r²SCAN gives tetragonal In5 La1 Rh1 (space group P4/mmm) a mean on-site interatomic force constant (IFC) for La of 126 N/m, a mean on-site interatomic force constant (IFC) for Rh of 122 N/m and a mean on-site interatomic force constant (IFC) for In of 81 N/m.
r²SCAN predicts that monoclinic Cu2 Ga2 S3 Te1 (space group C2) has a mean on-site interatomic force constant (IFC) for Cu of 62 N/m, a mean on-site interatomic force constant (IFC) for Ga of 156 N/m, a mean on-site interatomic force constant (IFC) for Te of 160 N/m and a mean on-site interatomic force constant (IFC) for S of 149 N/m.
r²SCAN gives cubic N2 Si1 (space group Pa-3) a mean on-site interatomic force constant (IFC) for Si of 475 N/m and a mean on-site interatomic force constant (IFC) for N of 486 N/m.
r²SCAN+rVV10 gives tetragonal Br6 Hg1 Tl4 (space group P4/mnc) a mean on-site interatomic force constant (IFC) for Tl of 25 N/m, a mean on-site interatomic force constant (IFC) for Hg of 88 N/m and a mean on-site interatomic force constant (IFC) for Br of 40 N/m.
r²SCAN predicts that triclinic B1 H4 N1 O8 P2 Zn1 (space group P-1) has a mean on-site interatomic force constant (IFC) for N of 1038 N/m, a mean on-site interatomic force constant (IFC) for H of 262 N/m, a mean on-site interatomic force constant (IFC) for Zn of 200 N/m, a mean on-site interatomic force constant (IFC) for B of 489 N/m, a mean on-site interatomic force constant (IFC) for P of 1043 N/m and a mean on-site interatomic force constant (IFC) for O of 394 N/m.
r²SCAN gives monoclinic Ag2 Ga2 S3 Te1 (space group C2) a mean on-site interatomic force constant (IFC) for Ag of 43 N/m, a mean on-site interatomic force constant (IFC) for Ga of 159 N/m, a mean on-site interatomic force constant (IFC) for Te of 133 N/m and a mean on-site interatomic force constant (IFC) for S of 136 N/m.
r²SCAN+rVV10 predicts that orthorhombic As2 O6 S1 (space group P2_12_12) has a mean on-site interatomic force constant (IFC) for As of 347 N/m, a mean on-site interatomic force constant (IFC) for S of 1186 N/m and a mean on-site interatomic force constant (IFC) for O of 316 N/m.
r²SCAN predicts that tetragonal Fe1 Pd1 Sb2 Ti2 (space group I-42d) has a mean on-site interatomic force constant (IFC) for Ti of 141 N/m, a mean on-site interatomic force constant (IFC) for Fe of 185 N/m, a mean on-site interatomic force constant (IFC) for Pd of 176 N/m and a mean on-site interatomic force constant (IFC) for Sb of 191 N/m.
r²SCAN+U gives ZnMnP2O7 (space group P21/c) a mean on-site interatomic force constant (IFC) for Zn of 154 N/m, a mean on-site interatomic force constant (IFC) for Mn of 140 N/m, a mean on-site interatomic force constant (IFC) for P of 1008 N/m and a mean on-site interatomic force constant (IFC) for O of 360 N/m.
r²SCAN gives Nd3NbO7 (space group Pnma) a mean on-site interatomic force constant (IFC) for Nd of 208 N/m, a mean on-site interatomic force constant (IFC) for Nb of 469 N/m and a mean on-site interatomic force constant (IFC) for O of 174 N/m.
r²SCAN+U predicts that BaMnIrO6 (space group P312) has a mean on-site interatomic force constant (IFC) for Ba of 81 N/m, a mean on-site interatomic force constant (IFC) for Mn of 412 N/m, a mean on-site interatomic force constant (IFC) for Ir of 720 N/m and a mean on-site interatomic force constant (IFC) for O of 218 N/m.
r²SCAN+rVV10 predicts that NaLiAl2Te4 (space group I-4) has a mean on-site interatomic force constant (IFC) for Na of 37 N/m, a mean on-site interatomic force constant (IFC) for Li of 26 N/m, a mean on-site interatomic force constant (IFC) for Al of 139 N/m and a mean on-site interatomic force constant (IFC) for Te of 101 N/m.
r²SCAN predicts that hexagonal C3 F1 La2 Na1 O9 (space group P-6m2) has a mean on-site interatomic force constant (IFC) for Na of 53 N/m, a mean on-site interatomic force constant (IFC) for La of 194 N/m, a mean on-site interatomic force constant (IFC) for C of 903 N/m, a mean on-site interatomic force constant (IFC) for O of 388 N/m and a mean on-site interatomic force constant (IFC) for F of 68 N/m.
r²SCAN predicts that half-Heusler ZrRuSb has a mean on-site interatomic force constant (IFC) for Zr of 114 N/m, a mean on-site interatomic force constant (IFC) for Ru of 135 N/m and a mean on-site interatomic force constant (IFC) for Sb of 136 N/m.
r²SCAN predicts that kyawthuite (bismuth antimonate) (space group C2/c) has a mean on-site interatomic force constant (IFC) for Bi of 170 N/m, a mean on-site interatomic force constant (IFC) for Sb of 531 N/m and a mean on-site interatomic force constant (IFC) for O of 197 N/m.
r²SCAN predicts that monoclinic As1 Cu1 O4 Tl1 (space group C2/c) has a mean on-site interatomic force constant (IFC) for Tl of 38 N/m, a mean on-site interatomic force constant (IFC) for Cu of 236 N/m, a mean on-site interatomic force constant (IFC) for As of 734 N/m and a mean on-site interatomic force constant (IFC) for O of 251 N/m.